[GGA-PBEsol] AgHoO2 in R-3m (remark: not the ground state): mass density = 9.254 g/cc, nearest-neighbor distance averaged over all atoms = 2.334 angstrom, lattice parameter a = 3.444 angstrom, unit cell dimension c = 15.97 angstrom, mean distance d_avg of the 6 nearest atoms from the Ag site = 2.536 angstrom
[SevenNet-l3i5 (machine-learned potential)] Bi2 La1 in Pnma (remark: without LO-TO splitting): highest-frequency Γ mode without LO–TO splitting = 104 cm⁻¹
[optPBE-vdW] O12 Ru1 Y6 in R-3: atomic volume = 14 A^3/atom
[HSE12] BaTiV2O8 in P-3m1: computed bandgap = 4.2 eV
[GGA-PBEsol] Re2 S2 Se1 Te1, sheet, on the lattice of W2S2SeTe: N(E) within ~0.2 eV of EF = 0.350 states/eV per atom
[GGA-PBEsol] Ba1 O6 Pb1 Sc1 Ti1 in F-43m: N(E) within ~0.2 eV of EF = 0.586 states/eV per atom, degree of spin polarisation around EF = -43.53 %, largest on-site spin moment = 0.150 μ_B
[SOGGA] C10H4P2S2 in P21/c (remark: doubtful: the k-mesh, or the interpolation on it, may be too coarse): N(E) within ~0.4 eV of EF = 0.122 states/eV per atom
[SevenNet-l3i5 (machine-learned potential)] Dy2CuGa in P4/mmm, -2.25% uniaxial strain along [001] (remark: not the ground state): strain-induced change in total energy = 1.754 meV atom⁻¹, uniaxial stress (tension positive) = -1.162 GPa